[ωB97M-V//ωB97X-D3(BJ)] gas-phase dissociative ionization e⁻ + SiBr(NMe2) → SiBr⁺ + NMe2 + 2 e⁻ (remark: not checked against measurements): thermochemical onset at 0 K = 11.14 eV